Simulation summary

* hydroxylated (101) face of α-cristobalite SiO₂ with 4.9 OH nm⁻² present as single silanols, band of the Si-O stretch of OH bonded to Si (mixed with the bend of OH bonded to Si; motion of the slab's own bonds; 5 modes per cell) at the reacting site before the step O-H* + Ru(EtCp)(dmpd) → O-Ru(dmpd)* + EtCpH (dmpd = 2,4-dimethylpentadienyl), in-plane cell area of 1.6 nm²: rev-vdW-DF2 (remark: such values missed their lab check in r2SCAN+rVV10) mean harmonic wavenumber weighted by IR intensity 894 cm^-1